Calculated properties

With SCAN0, we obtain for BrCl4Cs2ISn [I4mm] an energy relative to the composition-weighted average of Cs2SnCl4Br2 and Cs2SnCl4I2 in their I4/mmm forms of 3.320 meV/atom.